[DFT (r2SCAN)] amorphous In-Ga-Zn-O (In:Ga:Zn = 5:1:3), O atom (bonded to 1 In, 1 Ga and 2 Zn; 3.64 Å from the defect) at an O vacancy holding one H (charge +1; as H on metal; the missing O was bonded to 3 In and 1 Zn; nearest metals Zn at 1.9 Å, In at 2.1 Å, In at 2.2 Å, In at 2.8 Å and Zn at 3.0 Å) (remark: not checked against measurements; a learned potential made the glass; without the cell's charged background, about 0.2 eV higher per unit of positive charge; with the core hole its sign may differ): O 1s XPS binding energy shift (initial-state approximation) referenced to the mean of all O sites in the defect-free film = 0.32 eV, initial-state ΔBE(O 1s) vs. the same atom without the defect = -0.01 eV
[DFT (r2SCAN)] amorphous In-Ga-Zn-O (In:Ga:Zn = 4:1:1), O atom (bonded to 1 In, 1 Ga and 2 Zn; 2.86 Å from the defect) at an O vacancy holding two H (charge +2; as one H on metal and a hydroxyl; the missing O was bonded to 3 In and 1 Zn; nearest metals In at 2.1 Å, In at 2.3 Å, Zn at 2.3 Å, In at 2.6 Å and Ga at 3.3 Å) (remark: not checked against measurements; a learned potential made the glass; without the cell's charged background, about 0.2 eV higher per unit of positive charge; with the core hole its sign may differ): O 1s XPS binding energy shift (initial-state approximation) referenced to the mean of all O sites in the defect-free film = 0.46 eV, initial-state ΔBE(O 1s) vs. the same atom without the defect = 0.54 eV
[DFT (r2SCAN)] gallium zinc oxide (amorphous, 1 Ga per 1 Zn), O atom (bonded to 2 Ga and 1 Zn; 2.01 Å from the defect) at interstitial H (charge +1; as a hydroxyl; nearest metals Zn at 2.4 Å, Zn at 2.5 Å, Zn at 2.5 Å, Ga at 3.0 Å and Zn at 3.0 Å) (remark: not checked against measurements; a learned potential made the glass; without the cell's charged background, about 0.2 eV higher per unit of positive charge; with the core hole its sign may differ): O 1s XPS binding energy shift (initial-state approximation) referenced to the mean of all O sites in the defect-free film = -0.44 eV, initial-state ΔBE(O 1s) vs. the same atom without the defect = 0.36 eV
[DFT (r2SCAN)] amorphous In-Ga-Zn-O (In:Ga:Zn = 2:3:1), O atom (bonded to 2 In, 1 Ga and 1 Zn; 2.90 Å from the defect) at interstitial H (charge -1; as H on metal; nearest metals In at 1.8 Å, Ga at 1.9 Å, In at 2.5 Å, Zn at 2.6 Å and In at 3.2 Å) (remark: not checked against measurements; a learned potential made the glass; usually not the lowest form at this charge; without the cell's charged background, about 0.2 eV higher per unit of positive charge; with the core hole its sign may differ): O 1s XPS binding energy shift (initial-state approximation) referenced to the mean of all O sites in the defect-free film = 0.97 eV, initial-state ΔBE(O 1s) vs. the same atom without the defect = 0.15 eV
[DFT (r2SCAN)] InGaZnO4 (amorphous, quench rate = 270 K/ps), O atom (bonded to 2 In and 2 Zn; 3.87 Å from the defect) at two interstitial H from a split H2 (charge 0; as one H on metal and a hydroxyl; the metals nearest to either H are Zn at 1.7 Å, In at 2.1 Å, Zn at 2.5 Å, Zn at 2.5 Å and In at 2.7 Å) (remark: not checked against measurements; a learned potential made the glass; with the core hole its sign may differ): O 1s XPS binding energy shift (initial-state approximation) referenced to the mean of all O sites in the defect-free film = 0.24 eV, initial-state ΔBE(O 1s) vs. the same atom without the defect = 0.09 eV
[DFT (r2SCAN)] amorphous In-Ga-Zn oxide (In:Ga:Zn = 5:1:6), O atom (bonded to 2 In and 1 Zn; 2.77 Å from the defect) at interstitial H (charge -1; as H on metal; nearest metals Zn at 1.6 Å, In at 2.0 Å, In at 3.3 Å, In at 3.3 Å and Zn at 3.4 Å) (remark: not checked against measurements; a learned potential made the glass; usually not the lowest form at this charge; without the cell's charged background, about 0.2 eV higher per unit of positive charge; with the core hole its sign may differ): O 1s XPS binding energy shift (initial-state approximation) referenced to the mean of all O sites in the defect-free film = -0.45 eV, initial-state ΔBE(O 1s) vs. the same atom without the defect = -0.04 eV
[DFT (r2SCAN)] indium zinc oxide (amorphous, 1 In per 3 Zn), O atom (bonded to 2 In and 1 Zn; 3.57 Å from the defect) at an O vacancy (charge 0; the missing O was bonded to 3 In and 1 Zn; nearest metals In at 1.8 Å, In at 2.0 Å, Zn at 2.5 Å, In at 2.7 Å and In at 3.5 Å) (remark: not checked against measurements; a learned potential made the glass; it may ionize in a larger cell; with the core hole its sign may differ): O 1s XPS binding energy shift (initial-state approximation) referenced to the mean of all O sites in the defect-free film = -0.36 eV, initial-state ΔBE(O 1s) vs. the same atom without the defect = -0.08 eV
[DFT (r2SCAN)] indium gallium oxide (amorphous, 1 In per 2 Ga), O atom (bonded to 3 Ga; 3.49 Å from the defect) at an O vacancy holding one H (charge +1; as H on metal; the missing O was bonded to 2 In and 2 Ga; nearest metals Ga at 1.9 Å, In at 2.1 Å, In at 2.3 Å, Ga at 2.5 Å and Ga at 3.7 Å) (remark: not checked against measurements; a learned potential made the glass; the structure isn't a minimum in HSE06; without the cell's charged background, about 0.2 eV higher per unit of positive charge; with the core hole its sign may differ): O 1s XPS binding energy shift (initial-state approximation) referenced to the mean of all O sites in the defect-free film = 0.20 eV, initial-state ΔBE(O 1s) vs. the same atom without the defect = 0.19 eV